Experiment gives Li4SiO4 (orthorhombic) a density of 2.392 g/cm³ (298 K). Li4SiO4 [Cmcm] was studied in r²SCAN, where its energy above hull equals 0.0 meV/atom, its cohesive energy equals 5.03 eV/atom and its density equals 2.48 g/cm³.